ordered InP₀.₇₅As₀.₂₅(112̄0) surface (P3m1), slab thickness = 6.3 Å / r2SCAN+D3(BJ)-ATM / E_vac − E_CBM 4.1 eV
GaAlTeSe (P3m1), neutral Se-on-Ga antisite (next to 1 Al and 3 Te), 48-atom cell / r2SCAN+D3(BJ) / total spin moment per cell 1 μ_B / largest single-site spin moment (m_max) 0.310 μ_B
U₂N₂Te (P3̄m1), V_{U}⁰, 30-atom supercell / r2SCAN / electronic density of states near the Fermi level (within about 0.4 eV) 0.785 states/eV per atom / electron spin polarization in an energy window around EF 95.32 % / total spin moment per cell 18 μ_B / largest single-site spin moment (m_max) 1.893 μ_B
Ta₄Nb₃V (P4/mmm), v_{Nb}⁰ (14-fold site), 32 atoms per supercell, pure elements as reference / r2SCAN+D3(BJ) / defect formation energy 3.4 eV
Ti5In (P-62m), (10-10) surface, 8.7 Å film / PBEsol / electronic density of states near the Fermi level (within about 0.2 eV) 1.754 states/eV per atom
CaWO4 (I41/a), Y substituting for Ca, 12.5% Y / r2SCAN / total spin moment per cell 1.002 μ_B / largest single-site spin moment (m_max) 0.325 μ_B
LuPdSn (P31m), V_{Pd}⁰ (next to 3 Lu and 6 Sn), 27-atom supercell / PBEsol / electronic density of states near the Fermi level (within about 0.4 eV) 0.405 states/eV per atom
ScPtNiGa(112̄0) surface (P6̄m2), slab thickness = 4.1 Å / PBEsol / surface formation energy 1.7 J/m2
U₂Ni₂In(100) surface (P4/mbm), slab thickness = 3.7 Å / PET-OMat-S (machine-learned potential) / surface formation energy 1.5 J/m2
Ti₆Ir₇Al₁₆ (Fm3̄m), Cd_{Al} (13-fold site), 1/16 substitution / SOGGA / energy of substitution 1.8 eV
LaNiO3 (C2/c), (010) surface, 10.9 Å film / HISS (remark: doubtful: this k-mesh is coarse for a metal) / vacuum work function 6.4 eV
SrSn2 (P-3m1), Zn substituting for Sn, 1 in 18 / PBEsol (remark: doubtful) / energy of substitution 0.5 eV